Compound, Symmetry, System, measured, Functional, Remark, Result
LuScZnIn, I4/mmm, (110) in-plane biaxial strain of +1.5%, -, SG4, -, electronic density of states near the Fermi level (within about 0.2 eV) 0.722 states/eV per atom; strain energy Es 2.300 meV/atom; mean biaxial stress (tension positive) 1.255 GPa
CoCrN2, P6_3mc, -, -, DFT (PBEsol), -, elastic stiffness constant C33 962.8 GPa; elastic stiffness constant C44 106.3 GPa; Poisson's ratio (Voigt–Reuss–Hill average) 0.286; longitudinal wave velocity of the polycrystalline aggregate 8.854 km s⁻¹; polycrystalline transverse sound velocity 4.846 km s⁻¹; θD from elastic constants 796.1 K
TiAl2, Cmmm, -, -, r2SCAN meta-GGA, -, electronic density of states near the Fermi level (within about 0.2 eV) 0.404 states/eV per atom
Pd3Ag, Cmmm, -, -, HSE06 hybrid DFT, -, calculated bandgap energy 0.00 eV
ZrMoNiSi3, Amm2, -, -, r2SCAN meta-GGA, -, crystal density 6.104 g/cm³; nearest-neighbor distance averaged over all atoms 2.496 Å; a 3.642 Å; lattice parameter b 3.668 Å; unit-cell parameter c 13.45 Å; average distance from the Mo site to its 10 nearest neighbors 2.591 Å
LiFeF6, R-3, shear strain of +3.6% between the [0001] and [11-20] directions, -, PET-OMat-S (machine-learned potential), without LO-TO splitting, highest Γ-point phonon frequency 615 1/cm
21R-silicon carbide, R3m, uniaxial strain ε = +3.6% along [1-100], "unstrained SiC (21R, R3m): band gap 2.85 eV", HSE06 hybrid DFT, -, calculated bandgap energy 2.47 eV
Cs3Bi2Br9 (cesium bismuth bromide), P-3m1, (0001) in-plane biaxial strain of +3%, -, DFT (PBEsol), -, strain energy Es 3.661 meV/atom; mean biaxial stress (tension positive) 0.469 GPa
LuRhH6, R-3m, constrained to the LaRhH6 lattice, -, DFT (PBEsol), -, "calculated direct gap Eg,dir 1.971 eV"
ZnIn2SiO6, R3, -, -, DFT (PBEsol), -, mean atomic volume 10.6 Å³/atom
Pd5InP, P4/mmm, constrained to the Ni5InP lattice, -, DFT (PBEsol), -, phonon-limited in-plane resistivity ρab at room temperature 7.832 μΩ·cm; phonon contribution to the c-axis resistivity at room temperature 4.406 μΩ·cm; electron-phonon coupling strength λ 0.088; electron mean free path at room temperature 45.88 nm
LaScCu2O2Te2, P4mm, -, -, optPBE-vdW, doubtful: the cell is unstable against strain in DFT, elastic stiffness constant C11 139.9 GPa; elastic stiffness constant C12 41.47 GPa; elastic stiffness constant C13 47.56 GPa; elastic stiffness constant C33 94.49 GPa; elastic stiffness constant C44 -18.99 GPa
SeS, P1, -, -, HSEsol, -, calculated bandgap energy 2.53 eV
Mn2PdGe, P4/mmm, -, -, r2SCAN+rVV10, -, mean atomic volume 14.8 Å³/atom
Pd3SnSe5, R3, -, -, MACE-MPA-0 (machine-learned potential), without LO-TO splitting, highest Γ-point phonon frequency 181 1/cm
CuAg2C3N3S3, Cm, (001) in-plane biaxial strain of +3.6%, -, r2SCAN+D3(BJ)-ATM, -, calculated bandgap energy 2.22 eV